Simulation summary

Formula	Symmetry	System	Method	Remark	Result
Y2PdGa	Fm-3m, No. 225	-	r2SCAN+SOC	-	electronic DOS in a window of about ±0.4 eV centered on the Fermi energy 0.567 states/eV per atom
TiAuAl	F-43m, No. 216	-	HISS	-	longitudinal sound speed in the polycrystalline material 5.277 km s⁻¹; aggregate shear-wave velocity V_S 2.848 km s⁻¹; θ_D from elastic constants 358.8 K
Zr2MoSi2	P4/mbm, No. 127	-	r2SCAN	-	cell parameter a 6.712 Å; lattice constant c 3.799 Å
ZrTiSnS6	P3m1, No. 156	scandium on the titanium site (ScTi), 1 out of 4	r2SCAN+rVV10	-	maximum local spin moment 0.101 μ_B
Zr2O	Pnnm, No. 58	-	LDA	-	electronic DOS in a window of about ±0.2 eV centered on the Fermi energy 0.492 states/eV per atom
ScHfAg4	P4/mmm, No. 123	(101) slab, d_slab = 13.0 Å	r2SCAN	-	electronic DOS in a window of about ±0.2 eV centered on the Fermi energy 0.751 states/eV per atom
Au4Al3	I4/mmm, No. 139	(110) slab, d_slab = 12.2 Å	r2SCAN	doubtful	electronic DOS in a window of about ±0.2 eV centered on the Fermi energy 0.295 states/eV per atom
K2CdSn	Cmcm, No. 63	bismuth on the tin site (BiSn), 1 out of 8	HSE06	-	total spin magnetic moment of the cell 1 μ_B; maximum local spin moment 0.029 μ_B
Cs2CaCl2I2	I4/mmm, No. 139	(100) slab, d_slab = 10.8 Å	r2SCAN	-	surface energy γ 0.20 J/m²
ordered NbAs0.375P0.625	Cmm2, No. 35	neutral niobium vacancy defect (VNb) (site 3 of 5), supercell size: 32 atoms, reference: pure elements	PBEsol	-	energy of formation 4.88 eV
TaWO4	Cm, No. 8	free-standing 2D crystal, 1-layer-thick film	HSE06+D3(BJ)	-	WF 7.51 eV
NaSrCuF6	P312, No. 149	neutral fluorine vacancy defect (VF), 27-atom supercell	GAM	-	total spin magnetic moment of the cell 4.992 μ_B; maximum local spin moment 1.010 μ_B